Crystal, System, Functional, Remark, Shift of the vacuum level by the adsorbate (relative to the adsorbate-free surface) [eV]
Si(100)-(2×1):Cl with Cl–Si–Si–Cl dimers, "reacted TaF5 (turned into ClF5Ta (with Cl from the slab, on Si)), surface coverage 0.85 nm⁻²", r2SCAN on r2SCAN+rVV10 geometries, other products may be lower, 0.28
"trimethylsilylated α-cristobalite SiO2(101) (2.4 OSiMe3/nm², 2.4 OH/nm²)", "intact adsorbed benzotriazole, surface coverage 0.61 nm⁻²", r2SCAN on r2SCAN+rVV10 geometries, one of several forms of this termination, -0.16
amorphous HfO2 bearing 6.7 fluorine atoms per square nanometer, "intact adsorbed ZnEt2, surface coverage 0.84 nm⁻²", r2SCAN on r2SCAN+rVV10 geometries, "one small patch, and a learned potential made the glass; the surface is metastable, as it has a lower form; a bond of the surface opens", -0.25
AlN(0001) with 0.75 ML OH and 0.25 ML H2O together capping every top Al atom, "intact adsorbed H2O, surface coverage 1.00 nm⁻²", r2SCAN on r2SCAN+rVV10 geometries, "the slab has an unscreened polarization field; the surface is metastable, as it has a lower form", 0.17
amorphous Al2O3 with 7.2 OH groups/nm², "intact adsorbed Ta(NMe2)5, surface coverage 0.45 nm⁻²", r2SCAN on r2SCAN+rVV10 geometries, "one small patch, and a learned potential made the glass; the surface is metastable, as it has a lower form; partly dissociated, with a bond stretched by over 18%; at best metastable, as a reacted form is lower; a bond of the surface opens", -0.28
β-Si3N4(10-10) surface with 4.5 NH2 and 4.5 NH groups per nm², "intact adsorbed BCl3, surface coverage 0.76 nm⁻²", r2SCAN on r2SCAN+rVV10 geometries, -, 0.89
hydroxylated monoclinic ZrO2(-111) surface (4.5 bridging OH/nm²), "intact adsorbed BuOH, surface coverage 0.75 nm⁻²", r2SCAN on r2SCAN+rVV10 geometries, a bond of the surface opens, -0.32
"bare Ge(100), with buckled dimers (p(2×2))", "adsorbed product of the step N2H4 → NHNH2* + H* (N2H4 dissociates at a bond to H), coverage 0.78 per nm²", r2SCAN on r2SCAN+rVV10 geometries, the product may have lower forms, -0.67
surface-hydroxylated bixbyite-structured In2O3(111) bearing 3.4 bridge-bonded OH per nm², "adsorbed product of the step O-H* + Ta(NMe2)5 → O-Ta(NMe2)4* + HNMe2, surface coverage 0.56 nm⁻²", r2SCAN on r2SCAN+rVV10 geometries, the product may have lower forms, -0.38
"amorphous Si2N2O slab with 1.7 NH2/nm², 3.4 OH/nm² and 3.4 NH/nm² on its surface", "adsorbed atomic O, surface coverage 0.85 nm⁻²", r2SCAN on r2SCAN+rVV10 geometries, "one small patch, and a learned potential made the glass; the surface is metastable, as it has a lower form; a bond of the surface opens", 0.09
hydroxylated anatase TiO2(001) surface (4.7 terminal OH/nm²), "reacted Ti(NMe2)4 (turned into C8H25N4Ti (with H from the slab, on O)), surface coverage 0.78 nm⁻²", r2SCAN on r2SCAN+rVV10 geometries, the real surface's full reconstruction is left out; other products may be lower, -1.45
hexagonal La2O3(0001) hydroxylated to 10.0 OH groups/nm², "reacted HF (split into F (on La) and H (on O)), surface coverage 0.83 nm⁻²", r2SCAN on r2SCAN+rVV10 geometries, "one of several forms of this termination; the surface is metastable, as it has a lower form; other products may be lower", 0.39